Calculations on the (11-20) surface of CsMgBr3 (P63/mmc) (ending in Br over CsMgBr) with r2SCAN+rVV10 yield a Δz of surface Br (positive away from the slab center) of -0.04 Å.
With DFT-r2SCAN, we obtain for a dilute Cu solute in rock-salt TaC (Fm-3m) (remark: it replaces Ta) an enthalpy of solution at saturation of 2.43 eV and a ΔV of -0.6 Å³ per solute atom.
With DFT-r2SCAN, we obtain for a neutral Vac_Zn center in γ2-Zn3Au (zinc-rich environment) an energy of formation of 0.24 eV.
With DFT-r2SCAN, we obtain for a neutral Vac_Hf center in Ga16Pd7Hf6 (Fm-3m, No. 225) (hafnium-rich environment) an energy of formation of 1.62 eV.
Calculations on a Ti_i center in TiZr3O8 (I-42m, No. 121) with r2SCAN with HSE06 band edges (remark: further charges may be stable) yield a 0–0 transition energy for hole capture starting from charge state +3 of 3.28 eV, an E_rel (h⁺ capture at q = +3) of 1.43 eV, an average phonon energy ⟨ħω⟩ for hole trapping at a defect of charge +3 of 66 meV, a classical hole capture barrier from the configuration coordinate diagram (initial charge +3) of 0.60 eV, an E_em (radiative h⁺ capture, initial charge +3) of 1.86 eV and an emission linewidth at 300 K for hole capture by the +3 charge state of 0.78 eV.
Calculations on a (011)-oriented surface of Ba3CO3Cl4 (Pnma, No. 62) (outermost layer 2 Cl, subsurface Ba) with DFT-r2SCAN yield a mean tensile surface stress (τ_11 + τ_22)/2 of 0.2 N/m.
Calculations on a Vac_Nb center in NbCuS3 (Pnma, No. 62) with r2SCAN with HSE06 band edges yield a transition level ε(+/-) measured from the VBM of 0.61 eV and a transition level ε(+/-) measured down from the CBM of 0.40 eV.
With DFT-r2SCAN, we obtain for a substitutionally disordered alloy of ZnSi0.357Ge0.643As2 (I-42d, No. 122) an alloy formation energy relative to the end members of 0.9 meV atom⁻¹, a ΔH_mix/[x(1 − x)] of 0.016 eV per shared site, a density of 5.10 g cm⁻³ and a unit-cell volume increase over the Vegard value of 0.0 %.
With r2SCAN with HSE06 band edges, we obtain for Li on Be's site in Be2SnGeAs4 (I-4) (site 2c at 0 0.5 0.25) a transition level ε(0/-) measured from the VBM of 0.03 eV and a transition level ε(0/-) measured down from the CBM of 1.28 eV.
With DFT-r2SCAN, we obtain for a nearest-neighbor Ge_Si–S_O pair in α-quartz silica a metastable transition level ε(2+/+) measured from the VBM of -0.68 eV.
Calculations on a nearest-neighbor Si_Hf–Ti_Hf pair in ferroelectric orthorhombic hafnia with DFT-HSE06 yield a total spin moment for q = +1 of 1 μ_B, a total spin moment for q = 0 of 0 μ_B and a total spin moment for q = -1 of 1 μ_B.
With r2SCAN with HSE06 band edges, we obtain for a Vac_O center in SrBaO2 (R-3m, No. 166) (at the chemical potential limit most favorable to the defect) (remark: further charges may be stable) a formation energy with the Fermi level at midgap of -1.33 eV.
With DFT-r2SCAN, we obtain for a (111)-oriented surface of In5La3 (Cmcm, No. 63) (outermost layer In, subsurface In and La) a surface energy γ of 0.88 J/m².
With DFT-r2SCAN, we obtain for the (100) surface of A15 Nb3Ge (Pm-3n) (ending in half a plane of Nb over Nb2Ge) a surface energy γ of 2.19 J/m².
With DFT-r2SCAN, we obtain for a (10-10)-oriented surface of Sn3Y10Sb3 (P-62m, No. 189) (outermost layer SnSb, subsurface 2 Y) a Δz of surface Sb (positive away from the slab center) of 0.02 Å and a Δz of surface Sn (positive away from the slab center) of 0.04 Å.
Calculations on Sm on Ti's site in Ti3GeO8 (C222) (site 4k at 0.25 0.25 0.75, in the growth that favours it most) with r2SCAN with HSE06 band edges yield a formation energy with the Fermi level at midgap of 3.07 eV.